crystal	symmetry	system	functional	result	experiment
Cd6SeTe5	P-4m2	-	optB86b-vdW	theoretical min. direct gap 0.566 eV	-
As2Se3	R-3m	+3.6% biaxial strain in the (0001) plane, other dimensions held	HSE06+D3	theoretical min. direct gap 0.881 eV; strain energy 24.74 meV atom⁻¹; average of the two in-plane principal stresses (tension taken as positive) 4.536 GPa	unstrained As2Se3 (phase not stated): smallest direct gap 2.0 eV (single crystal, 300 K, optical absorption)
Cl2SeZn2	P-3m1	in the unit cell of Zn2SCl2	TASK	theoretical min. direct gap 2.583 eV	-
Cl3InTl	R3	+1.5% biaxial strain parallel to (0001), zero out-of-plane strain	DD-r²SCANH	theoretical min. direct gap 4.248 eV	-